Calculated properties

Calculations on P substituting for Si at the Σ5 (310)[001] symmetric tilt grain boundary in fluorite NiSi2 (one solute atom per 0.92 nm²) with r2SCAN (remark: not checked against measurements) yield a minimum segregation energy over all sites, relative to a substitutional site in bulk NiSi$_2$ (negative if bound) of -0.88 eV.